Calculated properties

According to DFT-r2SCAN, Si₃GeN₄SeO (space group P1) (-0.75% biaxial strain in the (100) plane) has a mean electron effective mass of 0.68 electron masses.